DFT results

TbPdAs (terbium palladium arsenide) [Pnma]
functional: r2SCAN
interband ε_2 at 3 eV: 14
interband ε_2 at 5 eV: 9.0